Crystal; System; Functional; Remark; Common logarithm of the fraction of sites occupied by the intact molecule at equilibrium at 250 °C, disregarding reactions
amorphous SiO2 with 4.1 OH per nm²; "bis(ethylcyclopentadienyl)ruthenium adsorbed on a full inhibitor layer of butyltrihydroxysilane (bound by Si(nBu)(OH)3 + H* → SiC4H11O2* + H2O; 2.8 per nm²), 1.45 nm² cell, gas at 10 Pa"; transition-state theory on HSE06-D3(BJ)//r2SCAN+rVV10; "not checked against measurements; one patch of a glass that a learned potential made; the slab has a lower form; with estimated vibrations"; -6.7